DFT results

According to r²SCAN, WBe8Sn3Si4As16 (space group I-4) has a D_calc of 4.89 g/cm3, an energy relative to competing phases of 87 meV/atom and a cohesive energy (E_coh) of 3.69 eV atom⁻¹.